Simulation summary

With r2SCAN on HSE06 geometries, we obtain for Sn on Hf's site next to Zr on Hf's site in monoclinic HfO2 (P21/c) (charge -1, spin 1/2, about C1 symmetry, nucleus: O with 3 Hf at 2.11 to 2.20 Å and 1 Sn at 2.36 Å, 2.36 Å from the atom with the most spin) (remark: this charge is never the stable one; in a test radical the isotropic part was over 25% off the all-electron value) a ¹⁷O A_iso of -50.7 MHz and an electron–nuclear dipolar coupling constant T for ¹⁷O (A∥ = A_iso + 2T) of -7.02 MHz.